DFT results

r²SCAN run on amorphous gallium zinc oxide with an atomic Ga:Zn ratio of 2:1, O atom (bonded to 3 Ga and 1 Zn; to 3 Ga without the defect; 2.45 Å from the defect) at interstitial H (charge -1; as H on metal; nearest metals Ga at 1.7 Å, Ga at 1.8 Å, Ga at 3.2 Å, Ga at 3.3 Å and Ga at 3.6 Å) (remark: such values missed their lab check; a learned potential made the glass; usually not the lowest form at this charge; includes a lasting rearrangement of the glass) finished: ¹⁷O NMR quadrupolar coupling parameter C_Q = -2.51 MHz, quadrupolar asymmetry = 0.39
rev-vdW-DF2 run on surface-bound CH3 on the mixed Si/Ti-terminated (0001) plane of Ti5Si3, slab cell with a surface area of 1.44 nm² (remark: not checked against measurements; the surface itself rearranges; at best metastable in rev-vdW-DF2; the program warned about an electronic state) finished: E_ads per adsorbate at 12.5 nm⁻² (average, negative = bound) = -1.43 eV
HSE06-D3(BJ)//r2SCAN+rVV10 run on bulk solid LaF3 (P-3c1), etch reaction LaF3(s) + H2O(g) → LaF2(OH)(g) + HF(g) (remark: only r2SCAN+rVV10 has a lab check's verdict) finished: net reaction energy per atom removed = 5.08 eV
HSE06 + Boltzmann transport with a constant mean free path run on Au2La (P6/mmm, no. 191), r²SCAN geometry (remark: not checked against measurements; the lattice has imaginary phonons at 295 K in one or more functionals) finished: transverse Lorentz-force magnetoresistance Δρ/ρ (mean over three axes, B × MFP = 100 T nm) = 1.0 %, transverse Lorentz-force magnetoresistance Δρ/ρ (mean over three axes, B × MFP = 1000 T nm) = 36 %, longitudinal orbital magnetoresistance Δρ/ρ at Bℓ = 100 T nm, averaged over three axes = 0.42 %, longitudinal orbital magnetoresistance Δρ/ρ at Bℓ = 1000 T nm, averaged over three axes = 8.2 %
r²SCAN run on amorphous phase of In-Ga-Zn-O with 2:1:1 cation stoichiometry, Ga atom (bonded to 4 O; 3.88 Å from the defect) at an O vacancy (charge +2; the missing O was bonded to 2 In and 1 Ga; nearest metals In at 2.2 Å, Ga at 2.9 Å, Zn at 3.2 Å, In at 3.4 Å and Ga at 3.8 Å) (remark: such values missed their lab check; a learned potential made the glass) finished: ⁷¹Ga quadrupolar coupling constant C_Q = 25.1 MHz, quadrupolar asymmetry = 0.89
PBE0-D3(BJ)//ωB97X-D3(BJ) run on gas-phase dissociative electron attachment e⁻ + Sc(OMe)3 → Sc(OMe)2⁻ + OCH3 (remark: not checked against measurements) finished: thermochemical reaction threshold ΔE(0 K) = 4.08 eV
ωB97M-V//r2SCAN+rVV10 run on N,N'-dimethyl-2,4-pentanediimine (enamine) adsorbed on α-cristobalite SiO2(101) with 4.9 single silanols per nm², coverage 0.61 per nm², reacted: C7H15N2 (with H from the surface, unbound) (remark: the same calculation in r2SCAN+rVV10 missed its lab check; other products may be lower) finished: reactive adsorption energy from the gas (negative if exothermic) = -1.23 eV
r²SCAN run on In-doped polar orthorhombic ZrO2 (Pca2₁) with In on 6.25% of cation sites and charge-compensating vacancies on 1.56% of O sites, zero stress, single Zr30In2O63 SQS, single domain, axis 1 ∥ long axis, axis 3 ∥ P (fluorite reference) (remark: not checked against measurements) finished: C44 = 80 GPa, C55 = 74 GPa, C66 = 107 GPa